DFT results

- Pb7SnSe3Te5 [P1, triclinic], In-on-Pb substitution (site 2 of 7), 1 out of 14: r²SCAN substitution energy 0.6 eV
- NbAu2 [Cmcm, orthorhombic], Pt-on-Au substitution, 1 out of 24: vdW-DF (remark: doubtful: it includes the strain energy of another functional's geometry) substitution energy -1.1 eV
- D022 titanium trialuminide, Au-on-Ti substitution, 1 out of 9: r2SCAN-L (remark: doubtful: it includes the strain energy of another functional's geometry) substitution energy 1.8 eV
- Cu7Zn [Fm-3m, cubic], Ga-on-Zn substitution, 1 out of 4: GGA-PBEsol substitution energy -0.2 eV
- MoSi7C8 [I-4m2, tetragonal], Ge-on-Si substitution (site 1 of 2), 1 out of 14: SevenNet-0 (machine-learned potential) substitution energy 1.4 eV
- D019 Fe3Ga [P63/mmc, hexagonal], Ru-on-Fe substitution, 1 out of 18: HSE (remark: doubtful: it includes the strain energy of another functional's geometry) substitution energy -0.6 eV
- InZnBr3 [P1, triclinic], Hg-on-Zn substitution (site 1 of 2), 1 out of 6: PET-OMat-S (machine-learned potential) substitution energy 1.4 eV
- NaCl-type indium phosphide, Y-on-In substitution, 1 out of 16: HSE (remark: doubtful) substitution energy -3.1 eV
- mullite-type Bi2Al4O9, Zr-on-Bi substitution, 1 out of 4: r²SCAN substitution energy -3.3 eV
- AgAl7 [Fm-3m, cubic], Li-on-Ag substitution, 1 out of 4: r²SCAN substitution energy -0.4 eV
- Ba3Mg2Zn [P4/mmm, tetragonal], Ga-on-Zn substitution, 1 out of 4: r2SCAN+D3(BJ)-ATM substitution energy -0.5 eV
- Ta2AlC MAX phase [P63/mmc, hexagonal], Pb-on-Al substitution, 1 out of 8: SevenNet-0 (machine-learned potential) substitution energy 1.4 eV
- wurtz-stannite Ag2CdGeS4, Ga-on-Ag substitution, 1 out of 8: DFT-LDA (remark: doubtful: it includes the strain energy of another functional's geometry) substitution energy 0.3 eV
- Ba2LaTaO6 [R-3, rhombohedral], S-on-O substitution, 1 out of 18: SevenNet-l3i5 (machine-learned potential) substitution energy 2.7 eV
- LaPtBN [P4/nmm, tetragonal], Zr-on-La substitution, 1 out of 8: AM05 (remark: doubtful: it includes the strain energy of another functional's geometry) substitution energy 1.1 eV
- FePdAl2 [P4/mmm, tetragonal], Zn-on-Al substitution, 1 out of 16: AM05 (remark: doubtful: it includes the strain energy of another functional's geometry) substitution energy 0.9 eV
- RhHg2 [P4/mmm, tetragonal], Mg-on-Hg substitution, 1 out of 16: r²SCAN substitution energy -0.7 eV
- BeZnS2 [I-42d, tetragonal], B-on-Zn substitution, 1 out of 8: MS-B86bl (remark: doubtful: it includes the strain energy of another functional's geometry) substitution energy 3.8 eV
- tantalum disilicide [P3112, trigonal], Ru-on-Ta substitution, 1 out of 9: SCAN+rVV10 (remark: doubtful: it includes the strain energy of another functional's geometry) substitution energy 0.4 eV
- BaBr2F8 [I-4], Cl substituting for F (site 2 of 4), 1 in 32: r²SCAN substitution energy 1.9 eV
- PtAg3 [Pm-3m, cubic], Cd-on-Ag substitution, 1 out of 24: r2SCAN+SOC (remark: doubtful: it includes the strain energy of another functional's geometry) substitution energy -0.7 eV
- tantalum disulfide [R-3m, rhombohedral], Sb-on-Ta substitution, 1 out of 8: DFT-LDA (remark: doubtful: it includes the strain energy of another functional's geometry) substitution energy 4.0 eV
- Ta4MoSSe9 [Cm, monoclinic], As-on-Se substitution (site 9 of 9), 1 out of 27: PET-OMat-S (machine-learned potential) (remark: doubtful: it includes the strain energy of another functional's geometry) substitution energy 1.2 eV
- aluminum diboride [P6/mmm, hexagonal], Mo-on-Al substitution, 1 out of 24: HSE (remark: doubtful) substitution energy -1.1 eV